Calculated properties

- AlCLi [F-43m], temperature: 300, carriers: electrons, doping: 19: r²SCAN mobility of electrons at 300 K by AMSET along the second-best axis 1004 cm²/(V s), share of polar phonons in the pure crystal's scattering of electrons at 300 K 60 %, rate at which polar phonons scatter electrons in the pure crystal at 300 K 3.8 per ps, mobility with 10¹⁹ electrons per cm³ at 300 K by AMSET 331 cm²/(V s), conductivity with 10¹⁹ electrons per cm³ at 300 K by AMSET 530 S/cm, peak power factor with electrons at 300 K by AMSET along the best axis 27.7 μW/(cm K²)